DFT results

[r2SCAN] rhombohedral AlHf2C in R-3m (remark: without LO-TO splitting): highest phonon wavenumber at q = 0 (without LO–TO splitting) = 600 cm^-1